bare TiN(100) surface, N atom (bonded to 2 C and Si, and to Ti of the surface; one of 2 alike) of intact adsorbed SiMe2(NMe2)2, surface coverage 0.86 nm⁻² | RPBE ΔSCF on r²SCAN+rVV10 geometries (remark: not checked against measurements; the hole is probably overscreened in this small cell) | vacuum-referenced N 1s binding-energy shift (work function of the adsorbate-free surface added) vs. gas-phase SiMe2(NMe2)2 (N bonded to 2 C and Si): -0.27 eV
Si(100)-(2×1), with one H on each dimer atom, band of the bend of SiH bonded to three Si (2 modes per cell) at the reacting site before the step Si-H* + AlMe3 → Si-AlMe2* + CH4, 1.2 nm² cell | PBEsol | intensity-weighted centroid of the harmonic frequencies: 582 cm⁻¹
Ba (space group Cmcm, orthorhombic), r²SCAN geometry, a < c < b setting | HSE06 + Boltzmann transport with a constant mean free path (remark: the same calculation in r2SCAN missed its lab check; the structure isn't fully relaxed; the lattice has imaginary phonons at 295 K in one or more functionals) | apparent carrier concentration from the magnitude of the mean Hall coefficient at 295 K: 0.395 ×10²² cm⁻³ | Hall-effect mobility at 295 K per nm of carrier mean free path: 4.30 cm²/Vs
rutile GeO2 (space group P42/mnm), vacancy of O, in its lowest form at each charge | r2SCAN (remark: not checked against measurements) | relaxation volume at charge +2, Fermi level at the top of the valence band: 3.2 Å^3 | relaxation volume ΔV_rel of the +2 charge state, Fermi energy at the conduction band edge: 19.7 Å^3 | slope of defect formation energy vs. (001) biaxial tensile strain, charge state +2, Fermi level at VBM: -45 meV/% | strain coefficient of the formation energy for uniaxial stress along [100], tension positive, charge state q = +2, E_F = VBM: -12 meV/%
InGaZnO4 (amorphous, low density, 4.75 g/cm³), O atom (bonded to 1 In and 2 Zn; 3.92 Å from the defect) at interstitial H (charge -1; as a hydroxyl; nearest metals Zn at 2.3 Å, In at 2.6 Å, In at 2.7 Å, In at 2.8 Å and Ga at 2.9 Å) | r2SCAN (remark: not checked against measurements; a learned potential made the glass; metals trap two of the electrons, and in HSE06 such forms are almost never as stable as charge +1; includes a lasting rearrangement of the glass; without the cell's charged background, about 0.2 eV higher per unit of positive charge; with the core hole its sign may differ) | ΔE_B(O 1s, initial state) with respect to the pristine-film O average: 0.08 eV | initial-state O 1s core-level binding energy shift relative to the same atom in the defect-free structure: -0.04 eV
Ru substituting for Al at the (101)[010] symmetric tilt grain boundary in θ-CuAl2, substituting for Al 2.4 Å from the boundary plane, one solute atom per 0.92 nm² | r2SCAN (remark: not checked against measurements; a lower structure of the clean boundary exists) | solute segregation energy, referenced to a substitutional site in bulk CuAl2 (negative values favour segregation): -0.21 eV
gaseous LaHCl2, name: dichlorohydridolanthanum | ωB97M-V without VV10//ωB97X-D3(BJ) | permanent dipole moment: 3.88 D
gas-phase ligand exchange Cu(Me-amd) + AlH3 → CuH + AlH2(Me-amd), Me-amd: N,N'-dimethylacetamidinate | transition-state theory with Eckart tunneling on PBE0-D3(BJ)//ωB97X-D3(BJ) (remark: not checked against measurements; in ωB97M-V at 300 °C it's limited by collisions, so only an upper bound; overstated, as the saddle lies below the reactants; the pair may be trapped as a complex) | log₁₀ of the rate coefficient in cm³ molecule⁻¹ s⁻¹ at 100 °C in the high-pressure limit: -9.4 | log₁₀ of the rate coefficient in cm³ molecule⁻¹ s⁻¹ at 200 °C in the high-pressure limit: -9.3 | log₁₀ of the rate coefficient in cm³ molecule⁻¹ s⁻¹ at 300 °C in the high-pressure limit: -9.3 | log₁₀ of the rate coefficient in cm³ molecule⁻¹ s⁻¹ at 400 °C in the high-pressure limit: -9.2
Si2N2O, recoiling O atom, sinoite structure, axes c < b < a, bonded to 2 Si, 200-atom cell at 0 K, kicked along [0.31 -1 -0.4], 80° from pointing at a bonded neighbour, on a line that passes 0.8 Å from the N atom 4.1 Å ahead | r²SCAN molecular dynamics | maximum PKA displacement at a recoil energy of 11.9 eV: 2.09 Å | maximum PKA displacement at a recoil energy of 13.1 eV: 3.74 Å | maximum PKA displacement at a recoil energy of 14.3 eV: 3.59 Å
reaction HMe-amd* → Me-amd* + H* on Co/Si-terminated CoSi(100), HMe-amd: N,N'-dimethylacetamidine, Me-amd: N,N'-dimethylacetamidinate | harmonic transition-state theory on r²SCAN+rVV10//rev-vdW-DF2 (remark: the same calculation in rev-vdW-DF2 missed its lab check on barriers; the slab's lower magnetic state isn't used) | log10 of the rate constant of the forward reaction in s⁻¹ at 200 °C: 8.5 | log10 of the rate constant of the forward reaction in s⁻¹ at 300 °C: 9.5 | log10 of the rate constant of the forward reaction in s⁻¹ at 400 °C: 10.2 | log₁₀(k_−1/s⁻¹), reverse step, per site with θ = 1 for each reacting adsorbate, T = 300 °C: 3.6 | log10 of the probability of reaction per surface impingement from the gas at 300 °C: 0.0
interstitial O in amorphous In-Ga-Zn-O with an In:Ga:Zn atomic ratio of 1:2:1, at a site where it rests at charge 0 as a peroxide ion, with O bonded to Ga at 1.91 Å, Zn at 1.94 Å, and O bonded to Ga at 1.87 Å | HSE06 (relaxed in HSE06) (remark: a learned potential made the glass; not checked against measurements, and a related check on crystals missed; one site in one model) | effective U parameter (correlation energy): -0.31 eV
gas-phase dissociation TiCp(OMe)3 → TiCp(OMe)2 + OCH3 | r²SCAN-D4//ωB97X-D3(BJ) (remark: not checked against measurements) | bond dissociation energy at 0 K: 3.63 eV